First-principles data

In2AuBaGe (space group #107)
functional: SevenNet-0 (machine-learned potential)
shear modulus (VRH average): 8.18 GPa
Young's modulus (Voigt–Reuss–Hill average): 22.94 GPa
C11: 47.05 GPa
C12: 32.21 GPa
C13: 34.33 GPa
C33: 54.45 GPa

Zr2NbCN2 (space group #44)
functional: PET-OMAD-S (machine-learned potential)
shear modulus (VRH average): 144.1 GPa
Young's modulus (Voigt–Reuss–Hill average): 362.4 GPa
Hill-averaged Poisson ratio: 0.258
aggregate compressional wave velocity V_P: 7.658 km s⁻¹
transverse elastic wave velocity in the polycrystal: 4.377 km s⁻¹
elastic Debye temperature θ_D: 639.5 K